{"formula": "Rb2BiSbTe4", "sg": "P2/m", "xc": "r2SCAN+rVV10", "enthalpy of formation [eV per atom]": -0.67}
{"formula": "Cs3Pb2F7", "sg": "Cmc21", "xc": "DFT-r2SCAN", "enthalpy of formation [eV per atom]": -2.73}
{"formula": "NiCuSb", "sg": "P4/nmm", "xc": "DFT-r2SCAN", "enthalpy of formation [eV per atom]": -0.09}
{"formula": "YBe2Si2", "sg": "P-3m1", "xc": "DFT-r2SCAN", "enthalpy of formation [eV per atom]": -0.20}